{"formula": "SnGeSe2", "case": "two-dimensional crystal, +2.4% biaxial strain in its plane", "xc": "GGA-PBEsol", "calculated minimum vertical band gap [eV]": 1.292}